First-principles data

## ordered In0.5Al0.5N (#26)
r2SCAN results
remark: without LO-TO splitting
highest zone-center phonon frequency: 728 cm-1

## NaYBi6 (#123), +2.25% uniaxial deformation along [001]
PET-OMAD-S (machine-learned potential) results
volume: 29 Å³/atom